Computed values

DFT (LDA) predicts that anatase TiO2 in I41/amd (-0.8% biaxial strain in the (001) plane) has a calculated E$_g$^dir of 2.442 eV. Measurements on unstrained TiO2 (anatase, I41/amd) find a smallest direct gap of 3.5 eV. DFT-HSE06 predicts that CsSiS$_3$ in P$\bar{1}$, triclinic (on the lattice of CsSiSe3) has a calculated E$_g$^dir of 3.619 eV.